| formula | case | method | lattice const. (fixed to the 1L value) [Å] | out-of-plane potential difference (top minus bottom, in vacuum) [mV] | out-of-plane polarization P_2D (positive upward) [pC/m] |
|---|---|---|---|---|---|
| a 5-layer stack of BN in Ab Bc Ab Ca Ab stacking | sites lettered from the bottom, anions in capitals | r2SCAN+rVV10 | 2.498 | -8.9 | -0.079 |